Simulation summary

Calculations on Sc substituting for Ba in Ba2Nb5O9 (P4/mmm) (1 in 4) with hybrid DFT (HSE06) yield an average DOS within approximately ±0.4 eV of the Fermi level of 0.130 states/eV per atom.
Calculations on a neutral Zn vacancy (site 1 of 3) in ZrRh3Zn2 (P-3m1) (36-atom cell) with hybrid DFT (HSE06) yield an average DOS within approximately ±0.4 eV of the Fermi level of 0.316 states/eV per atom.
With HISS, we obtain for ordered Sr0.75Ca0.25PdP (Pmm2) an average DOS within approximately ±0.4 eV of the Fermi level of 0.202 states/eV per atom.
Calculations on Ni12CrGe5 (C2/m) (near configuration) with r²SCAN+rVV10 yield an average DOS within approximately ±0.4 eV of the Fermi level of 0.645 states/eV per atom, an electron spin polarization in an energy window around EF of 11.81 %, a total magnetic moment per cell of 8.239 Bohr magnetons, a maximum atom-resolved spin moment of 2.934 Bohr magnetons and an energy of the pair relative to the two isolated defects of -0.029 eV.
With hybrid DFT (HSE06), we obtain for a neutral vacancy on the selenium sublattice (6-fold site) in SrAg5Se4 (Immm) (30-atom supercell) an average DOS within approximately ±0.4 eV of the Fermi level of 0.309 states/eV per atom.
With HSEsol, we obtain for strontium replacing barium in BaMg5Al2 (Immm) (doped with 12.5% strontium) an average DOS within approximately ±0.4 eV of the Fermi level of 0.352 states/eV per atom.
With HISS, we obtain for cobalt replacing copper in AgCu4 (C2/m) (1 out of 24) an average DOS within approximately ±0.4 eV of the Fermi level of 0.199 states/eV per atom, an electron spin polarization in an energy window around EF of -1.07 %, a total magnetic moment per cell of 1.968 Bohr magnetons and a maximum atom-resolved spin moment of 1.984 Bohr magnetons.
With DFT-PBEsol, we obtain for a neutral Ga vacancy in SrRh2Ga2 (I4/mmm) (25-atom cell) an average DOS within approximately ±0.4 eV of the Fermi level of 0.382 states/eV per atom.
Calculations on palladium replacing platinum in Ta4Pt (I4/m) (1 out of 5) with DFT (r2SCAN) yield an average DOS within approximately ±0.4 eV of the Fermi level of 0.729 states/eV per atom.
Calculations on a neutral vacancy on the oxygen sublattice (next to 2 Ti) in Sr3NbTi2O9 (P-3m1) (30-atom supercell) with DFT-PBEsol yield an average DOS within approximately ±0.4 eV of the Fermi level of 0.310 states/eV per atom.
Calculations on a neutral Ni-on-W antisite in WRhPtNi (I-4m2) (32-atom cell) with MS-B86bl yield an average DOS within approximately ±0.4 eV of the Fermi level of 0.832 states/eV per atom.
Calculations on Ti2GeN (P63/mmc) with hybrid DFT (HSE06) yield an average DOS within approximately ±0.4 eV of the Fermi level of 0.431 states/eV per atom.
Calculations on P substituting for N (site 1 of 5) in Ti2Nb4CN5 (P1) (1 in 15) with DFT (r2SCAN) yield an average DOS within approximately ±0.4 eV of the Fermi level of 0.400 states/eV per atom.
With DFT-PBEsol, we obtain for Mg substituting for Ag (site 4 of 6) in AuAg3In2 (P3m1) (1 in 24) an average DOS within approximately ±0.4 eV of the Fermi level of 0.329 states/eV per atom.
Calculations on a neutral Pt vacancy in Pt2Pd3Cu (P4/mmm) (54-atom cell) with HSE12 yield an average DOS within approximately ±0.4 eV of the Fermi level of 0.681 states/eV per atom.
Calculations on TiGa6 (P63/mmc) with DFT (r2SCAN) yield an average DOS within approximately ±0.4 eV of the Fermi level of 0.371 states/eV per atom.
With DFT-PBEsol, we obtain for a neutral Al-on-V antisite in V2Al3 (C2/m) (30-atom cell) an average DOS within approximately ±0.4 eV of the Fermi level of 0.504 states/eV per atom.
With rev-vdW-DF2, we obtain for aluminum replacing magnesium in MgHf2In3 (Cmmm) (1 out of 6) an average DOS within approximately ±0.4 eV of the Fermi level of 0.398 states/eV per atom.
With rMGGAC, we obtain for MnSn2SbO8 (Cmmm) an average DOS within approximately ±0.4 eV of the Fermi level of 0.064 states/eV per atom, an electron spin polarization in an energy window around EF of 100 % and a maximum atom-resolved spin moment of 3.763 Bohr magnetons.
Calculations on vanadium replacing titanium in TiCr2 (Fd-3m) (1 out of 8) with HISS yield an average DOS within approximately ±0.4 eV of the Fermi level of 0.343 states/eV per atom.
With DFT (r2SCAN), we obtain for a neutral vacancy on the nickel sublattice (16-fold site) in MgNi3 (P-4m2) (24-atom supercell) an average DOS within approximately ±0.4 eV of the Fermi level of 0.983 states/eV per atom.
With hybrid DFT (HSE06), we obtain for neutral boron at an interstitial site in Mg8In (I4/mmm) (27-atom supercell) an average DOS within approximately ±0.4 eV of the Fermi level of 0.306 states/eV per atom.
Calculations on a neutral vacancy on the arsenic sublattice (4-fold site) in Y2Ni4CuAs3 (P-4m2) (30-atom supercell) with DFT-PBEsol (remark: doubtful: the average over energy may be far from the value at the Fermi level itself, and can even change the other way) yield an average DOS within approximately ±0.4 eV of the Fermi level of 0.665 states/eV per atom.
Calculations on Zr (zirconium) (Fm-3m) with AM05 yield an average DOS within approximately ±0.4 eV of the Fermi level of 1.497 states/eV per atom.